Calculated properties

| Crystal | Symmetry | System | Functional | Remark | Effective mass of electrons [mₑ] |
|---|---|---|---|---|---|
| Rb₂MoOCl₅ | I4mm, no. 107 | (110)-plane biaxial strain: +2% | r2SCAN meta-GGA | doubtful | 2.06 |
| TiSn3O8 | Immm | -1% biaxial strain in the (001) plane | DFT (PBEsol) | doubtful | 1.06 |